DFT results

Cs4Bi3O2F15 in Pmm2, #25, (1 2 0) slab
functional: DFT (r2SCAN)
remark: perhaps lowered by a distortion
specific surface energy: 0.1 J m-2